DFT results

According to r²SCAN+U, AlVO3 (R-3) has a calculated bandgap energy of 1.38 eV.

According to HSE06 hybrid DFT, WTaNaO6 (C2/c) has a net magnetization of 0.00 Bohr magnetons per atom.

At the r2SCAN meta-GGA level, LaPt3 (Pm-3m) shows a ΔH_f of -0.88 eV/atom.

According to r²SCAN+U (on a learned potential's structures, which DFT didn't relax again where its forces were small, with any size correction from that potential's own relaxations), NiSiF6 (R-3) (ion: F, by: vacancy, directions: 3) has a 3D F vacancy migration barrier of 1.46 eV.

At the r2SCAN meta-GGA level, Bi2Ba2O5 (Pbam) shows a ρ_calc of 7.86 g cm⁻³ and a cohesive energy per atom of 4.61 eV/atom.

According to r2SCAN meta-GGA, ZnAl4As4Te (Cmc21) has a ρ_calc of 4.17 g cm⁻³, a signed distance to the hull of all other phases (positive above) of 32 meV per atom and a cohesive energy per atom of 3.54 eV/atom.

According to r2SCAN meta-GGA, the (2 1 1) Al2ZnGeAs4 surface (P-42m) has a surface energy σ of 0.91 J/m2.

At the HSE06 hybrid DFT level, CrTlGeSeS3 (R-3) shows a calculated direct band gap of 1.89 eV and a calculated energy gap including spin-orbit interaction of 1.82 eV.